Simulation summary

compound & symmetry & method & remark & result \\
\hline
MoTe2 with 10% MoSe2, doped with 10^20.2 cm⁻³ Nb, grown at 800 °C with anion share 0.6 and 10^−0.5 bar of hydrogen, annealed at 650 °C & - & HSE06 defect energies with mass action & in holes, at the solubility limit & log10 of the maximum achievable doping in cm⁻³ 21.06 \\
monoclinic Hf$_2$InSbO$_8$ & C2/c, no. 15 & r²SCAN & - & volumetric mass density 8.21 g/cm3; E$_{hull}$ (compound itself excluded from the hull) 20 meV per atom; cohesive energy of the solid 6.11 eV atom⁻¹ \\